Calculated properties

Within HSE06, Ba$_2$OHI in C2/m is found to have a V/N of 29 Å3/atom.
W substituting for Nb in HfNb2C2 in C2/m (1 in 14) was studied in HSE06, where its average DOS within approximately ±0.4 eV of the Fermi level equals 0.231 states/eV per atom.